Computed values

KCuVO4 in C2/c was studied in r²SCAN, where its formation energy per atom equals -1.97 eV atom⁻¹.

La<sub>3</sub>O<sub>3</sub>TeI in P4/nmm, #129 was studied in r2SCAN+rVV10, where its formation energy per atom equals -3.25 eV atom⁻¹.